{"formula": "Zr6CoGa2", "sg": "No. 189", "case": "compare: mixture", "xc": "PBEsol against the same mixture relaxed again", "energy above the competing phase assemblage at the GGA-PBEsol level [meV atom⁻¹]": -38}
{"formula": "BiAl(BO3)2", "sg": "No. 148", "xc": "HSEsol", "theoretical direct band gap [eV]": 5.76, "theoretical band gap in the presence of spin-orbit coupling [eV]": 4.48, "mass density [g/cm3]": 5.89, "formation energy with respect to competing phases [meV atom⁻¹]": 30}
{"formula": "SrWO4", "sg": "No. 14", "xc": "DD-RSH-CAM with spin-orbit coupling", "theoretical excess of the smallest direct bandgap over the fundamental bandgap at the DD-RSH-CAM level [eV]": 0.07}
{"formula": "Zr2CN", "sg": "No. 166", "case": "dilute Sn impurity", "xc": "r2SCAN", "dilute heat of solution of Sn [eV]": 3.78, "enthalpy of solution of Sn at saturation [eV]": 3.78, "volume change per Sn solute atom [Å³]": 0.9}
{"formula": "NiCuAl", "sg": "Cmcm", "case": "(130) surface, no spin", "xc": "RPBE", "work function φ [eV]": 4.22}
{"formula": "(0001) Ba8Nb7O24 surface", "sg": "No. 164", "xc": "r2SCAN", "remark": "on (0001), C next to Nb, H to O", "EFS(CH4 dissociation, adjacent fragments, r²SCAN) [eV]": 2.39}
{"formula": "(1 1 3) BaAu2In2 surface", "sg": "No. 62", "xc": "r2SCAN", "surface energy per unit area [J m⁻²]": 0.65}
{"formula": "MnP-type MoAs", "xc": "r2SCAN", "mass density [g/cm3]": 8.72, "formation energy with respect to competing phases [meV atom⁻¹]": 44, "cohesive energy of the solid [eV per atom]": 4.52, "total DOS at the Fermi energy [per eV per atom]": 0.51}
{"formula": "(0 3 -2) PtGe15Te8Se8 surface", "sg": "No. 1", "xc": "r2SCAN", "remark": "perhaps lowered by a distortion", "surface energy per unit area [J m⁻²]": 0.20}
{"formula": "Ta3Nb2Ru", "sg": "C2/m", "xc": "r2SCAN", "shear modulus [GPa]": 81, "Young's modulus E [GPa]": 216}
{"formula": "BaPt2S3", "sg": "No. 92", "xc": "HSE06", "theoretical energy band gap [eV]": 2.06}
{"formula": "Zr2NiAs", "sg": "P21/m", "case": "(10-1) surface, no spin", "xc": "r2SCAN", "work function φ [eV]": 3.06}